optB86b-vdW predicts that HfF4 (space group I4/mmm) has a ρ of 6.33 g/cm3 and a ΔE vs. competing phases of 120 meV atom⁻¹. Experimentally, HfF4 (monoclinic, C2/c) has a density of 7.13 g/cm³. r²SCAN predicts that AlCr(BO₃)₂ (space group C2/m) has an average volume per atom of 8.7 Å3/atom. G₀W₀@r²SCAN (with r²SCAN's spin-orbit coupling added) predicts that BiMgCdAlTe2 (space group P3m1) has a calculated smallest direct gap from G0W0 with spin-orbit coupling of 0.74 eV and a calculated direct QP gap minus fundamental QP gap (G_0W_0, SOC included) of 0.00 eV. HSE06 predicts that LaAcAl₂O₆ (space group P4/mmm) has a magnetization M of 0.00 μB per atom. r²SCAN+rVV10 predicts that ordered Ga₀.₂Al₀.₈Sb(101̄1) (space group R3m) (remark: may be polar) has a surface formation energy of 0.92 J/m^2. r²SCAN+rVV10 predicts that NO₂F (nitryl fluoride) (space group Fdd2) has an average volume per atom of 13.4 Å3/atom. phonons alone in r²SCAN, at 300 K predicts that ScSiSe (space group P4/nmm) (spin-orbit: if heavy) has a resistivity due to phonon scattering at 300 K, calculated with the r2SCAN functional and any correction for spin-orbit interaction of 23.98 μΩ cm and a r2SCAN electron mean free path at 300 K, including any spin-orbit correction of 6.9 nm. r²SCAN gives Th₃Ge₂ (space group P4/mbm) a magnetization M of 0.00 μB per atom. strained cells' levels (r²SCAN, without spin-orbit coupling) predicts that Ba₄Zn₄Sn₁₈Ge (space group I4̄3m) (temperature: 600, bands: hse06, carriers: holes, doping: 19) has a hole deformation potential Ξ_h of 2.0 eV. HSE06 predicts that HfSn₂S₄ (space group Pbam) (carriers: electrons) has a HSE06 electron effective mass along the lightest direction of 0.26 m_e, an effective mass m* of electrons along the axis of largest mass from the HSE06 hybrid functional of 10.85 m_e, an assured electron density-of-states effective mass (HSE06) of 2.12 m_e, a HSE06 conduction-band complexity factor of 5.4, an assured HSE06 conduction-band complexity factor of 5.4 and a minimum vertical separation between the two lowest conduction bands near the CBM (HSE06) of 0.00 eV. HSE06 predicts that Sr₂Mg₂CrH₈ (space group R3̄m) has a calculated energy band gap of 0.90 eV. Ziman's formula (on r²SCAN's electron-phonon coupling, with PBEsol's spin-orbit correction) predicts that CaMg₅Au (space group Cmcm) (spin-orbit: if heavy) has a phonon-limited TCR at 300 K (r2SCAN, including any SOC correction) of 0.363 % per K. r²SCAN predicts that MgHf3N (space group Pm-3m) has a ρ of 10.79 g/cm3, a ΔE vs. competing phases of 140 meV atom⁻¹, a cohesive energy of the solid of 5.82 eV atom⁻¹ and a DOS at the Fermi level of 0.55 per eV per atom. r²SCAN gives ordered Ta₀.₅Nb₀.₅C (space group P6₃/mmc) a ρ of 11.07 g/cm3, a ΔE vs. competing phases of 13 meV atom⁻¹, a cohesive energy of the solid of 8.08 eV atom⁻¹ and a DOS at the Fermi level of 0.22 per eV per atom. PBEsol predicts that Zr2CN (space group Fd-3m) has an average volume per atom of 12.3 Å3/atom. r²SCAN predicts that Zn₃InO₄ (space group I4̄2m) has a ΔH_f of -1.48 eV atom⁻¹. r²SCAN, Reuss's bound at 300 K predicts that AlB2-type yttrium diboride (space group P6/mmm) has a Reuss bulk modulus K_R at 300 K (r2SCAN) of 161.2 GPa. r²SCAN+U gives Ba₂NiTeO₆(101̄1) (space group P3̄m1) a surface formation energy of 0.89 J/m^2. Boltzmann equation in PET-MAD, on a structure that the potential relaxed and DFT didn't predicts that TlSbS₂ (thallium antimony disulfide) (space group P1̄) (temperature: 300) has a MLIP-BTE average phonon linewidth normalized by frequency at 300 K of 9.34 %. HSE06 gives SrCa₃Al₁₆O₂₈ (space group P2) a calculated energy band gap of 5.68 eV. r²SCAN predicts that Cu₂InAlSe₄ (space group I4̄) has a bulk modulus B of 66 GPa. r²SCAN predicts that Nb₄NiGe(112) (space group I422) (spin-paired calculation) has a surface formation energy of 2.40 J/m^2. DD-RSH-CAM with spin-orbit coupling predicts that CuAl₂Si₂As₅ (space group P1) has a calculated energy band gap of 1.47 eV. HSE06 predicts that ordered In₀.₈₇₅Ga₀.₁₂₅Se (space group P6₃mc) has a calculated energy band gap of 1.32 eV. r²SCAN+rVV10 predicts that Rb₂SnSiTe₄ (space group P2₁/c) has a G of 7 GPa and a Young's modulus E of 18 GPa. HSE06 gives PbBiS₃Cl (space group C2/m) a calculated smallest direct gap of 1.56 eV. r²SCAN+rVV10 predicts that NaBiTe₂ (space group R3̄m) has a G of 19 GPa and a Young's modulus E of 48 GPa. r²SCAN predicts that ScZrTa₂N₄(101̄1) (space group P3̄m1) has a surface formation energy of 2.31 J/m^2. Boltzmann transport in two models of scattering (r²SCAN's bands fitted to HSE06's, with spin-orbit coupling) predicts that ZrMoTeSeS2 (space group P-3m1) (temperature: 300, bands: hse06, doping: 20) has a two-signed thermopower at 300 K of 43 μV K⁻¹. HSEsol predicts that ordered InSe₀.₅S₀.₅ (space group R3m) has an average volume per atom of 27.9 Å3/atom. HSE06 predicts that Pb₂GeTeSe₂ (space group P3m1) has a calculated energy band gap of 0.89 eV. r²SCAN gives Li2MgTiO4 (space group Pmn21) a ΔH_f of -2.85 eV atom⁻¹.